Calculated properties

| Crystal | Case | Method | Remark | Isotropic ¹⁷⁷Hf hyperfine coupling a [MHz] | Axial ¹⁷⁷Hf hyperfine coupling b (A∥ = a + 2b) [MHz] |
|---|---|---|---|---|---|
| m-HfO₂ | Y_Hf–Sc_Hf center, charge -1, spin 1/2, about C1 symmetry, nucleus: Hf with 7 O at 2.02 to 2.21 Å, 2.17 Å from the atom with the most spin | PBEsol on HSE06 geometries | this charge is never the stable one; the isotropic part lacks core polarization | -13.2 | -0.34 |